| Formula | Space group | Theory | Remark | Result |
|---|---|---|---|---|
| Ag7Pt | Fm-3m | PBEsol | - | Poisson's ratio from the Hill-averaged bulk and shear moduli 0.350; polycrystalline P-wave velocity 4.069 km/s; speed of sound (shear waves, polycrystal) 1.953 km/s; Debye temperature Θ$_{D}$ from the average sound velocity 257.7 K |
| orthorhombic NbRuRhCu | Pmmm | PBEsol | - | Poisson's ratio from the Hill-averaged bulk and shear moduli 0.316; polycrystalline P-wave velocity 6.016 km/s; speed of sound (shear waves, polycrystal) 3.122 km/s; Debye temperature Θ$_{D}$ from the average sound velocity 433.8 K |
| CsAgMgTe2 | I-4m2 | PBEsol | doubtful: two programs disagree under PBEsol | Poisson's ratio from the Hill-averaged bulk and shear moduli 0.269; speed of sound (shear waves, polycrystal) 1.529 km/s; Debye temperature Θ$_{D}$ from the average sound velocity 159.4 K |
| cubic VWTaRu | F$\bar{4}$3m | PBEsol | - | Poisson's ratio from the Hill-averaged bulk and shear moduli 0.316; polycrystalline P-wave velocity 5.365 km/s; speed of sound (shear waves, polycrystal) 2.783 km/s; Debye temperature Θ$_{D}$ from the average sound velocity 377.2 K |
| cubic La$_{6}$Al$_{2}$O | Fm$\bar{3}$m | HSE03 | - | Poisson's ratio from the Hill-averaged bulk and shear moduli 0.248; polycrystalline P-wave velocity 3.753 km/s; speed of sound (shear waves, polycrystal) 2.174 km/s; Debye temperature Θ$_{D}$ from the average sound velocity 233.3 K |
| BaLa2O4 | Fd-3m | PBEsol | - | Poisson's ratio from the Hill-averaged bulk and shear moduli 0.364; polycrystalline P-wave velocity 4.833 km/s; speed of sound (shear waves, polycrystal) 2.231 km/s; Debye temperature Θ$_{D}$ from the average sound velocity 275.3 K |
| cubic MgCu$_{4}$Tl | F$\bar{4}$3m | PBEsol | - | Poisson's ratio from the Hill-averaged bulk and shear moduli 0.371; polycrystalline P-wave velocity 4.012 km/s; speed of sound (shear waves, polycrystal) 1.818 km/s; Debye temperature Θ$_{D}$ from the average sound velocity 251.2 K |
| cubic ZrV$_{4}$Mo | F$\bar{4}$3m | GAM | - | Poisson's ratio from the Hill-averaged bulk and shear moduli 0.412; polycrystalline P-wave velocity 5.545 km/s; speed of sound (shear waves, polycrystal) 2.143 km/s; Debye temperature Θ$_{D}$ from the average sound velocity 290.0 K |
| cubic MgTiF$_{6}$ | Fm$\bar{3}$m | PBEsol | - | Poisson's ratio from the Hill-averaged bulk and shear moduli 0.283; polycrystalline P-wave velocity 7.081 km/s; speed of sound (shear waves, polycrystal) 3.898 km/s; Debye temperature Θ$_{D}$ from the average sound velocity 533.0 K |
| Y3AlN | Pm-3m | LDA | - | Poisson's ratio from the Hill-averaged bulk and shear moduli 0.206; polycrystalline P-wave velocity 6.339 km/s; speed of sound (shear waves, polycrystal) 3.858 km/s; Debye temperature Θ$_{D}$ from the average sound velocity 463.0 K |
| monoclinic Cd$_{4}$SO$_{3}$ | Cm | PBEsol | doubtful | Poisson's ratio from the Hill-averaged bulk and shear moduli 0.401; polycrystalline P-wave velocity 3.127 km/s; speed of sound (shear waves, polycrystal) 1.271 km/s; Debye temperature Θ$_{D}$ from the average sound velocity 163.7 K |
| rhombohedral HfMnCu$_{3}$Zn | R3m | PBEsol | not the ground state | Poisson's ratio from the Hill-averaged bulk and shear moduli 0.319; polycrystalline P-wave velocity 4.731 km/s; speed of sound (shear waves, polycrystal) 2.438 km/s; Debye temperature Θ$_{D}$ from the average sound velocity 341.3 K |